Formula	Case	Method	Remark	n-type Schottky barrier with polarisation pointing away from the interface [eV]	Conduction-band offset from the electrode Fermi level (P toward the interface) [eV]	Hole barrier height for polarization directed away from the interface [eV]	Schottky barrier for holes ΦBp (P toward the contact) [eV]
short-circuited W(110)/Hf0.5Zr0.5O2(001)/W(110) capacitor with a polar Pca2_1 film	8 cation planes thick, ordered alloy, bcc W strained to fit the film, abrupt single-domain model, polarization counted from cubic fluorite, with 1/2 O removed and 1/2 N added for each outermost cation at its top interface, polarized away from the top interface	LDA on r²SCAN+rVV10 geometries	the same calculation in HSE06 missed its lab check	1.36	1.54	2.65	2.47
Pca21 Hf0.5Zr0.5O2(001) capacitor with VO2-terminated SrVO3(001) electrodes under short-circuit boundary conditions	8 cation planes thick, ordered alloy, cubic perovskite SrVO3 strained to fit the film, abrupt single-domain model, polarization counted from cubic fluorite	PBEsol with a finer k-mesh on r²SCAN+rVV10 geometries	the same calculation in HSE06 missed its lab check; the electrode is strained by up to 6.8%; an electrode reconstructed; sensitive to spin	2.32	2.40	1.72	1.65
short-circuited Ru(0001)/Hf0.5Zr0.5O2(111)/Ru(0001) capacitor with a polar Pca2_1 film	single-domain ordered-alloy slab with 8 cation planes, hexagonal close-packed ruthenium strained to match it, abrupt contacts, P = 0 for cubic fluorite	RPBE on r²SCAN+rVV10 geometries	the same calculation in HSE06 missed its lab check	1.63	1.83	2.50	2.30
a shorted capacitor of wurtzite Al0.67Sc0.33N (0001) between C-ended TiC(111) electrodes	8 cation planes thick, ordered alloy with zigzag chains of the rarer cation, rock-salt TiC strained to fit the film, single domain	r²SCAN+rVV10	the same calculation in HSE06 missed its lab check; the electrode is strained by up to 7.1%; an electrode reconstructed; an interface reacted; a band edge is near the Fermi level in r2SCAN+rVV10, so carriers may spill into the film	2.88	1.37	0.01	1.53